First-principles data

MgAlGaSnAs4 [#82] by r²SCAN => formation enthalpy -0.46 eV per atom
ordered YCu4Al0.5Ga1.5 [#115] by LDA (remark: doubtful: it includes the strain energy of another functional's geometry) => formation enthalpy -0.32 eV per atom
In2Al2BAs5 [#160] by HSE06 (remark: doubtful: it includes the strain energy of another functional's geometry) => formation enthalpy -0.20 eV per atom
ordered Cd0.2Zn0.8Se0.2Te0.8 [#44] by r2SCAN+D3(BJ) => formation enthalpy -0.58 eV per atom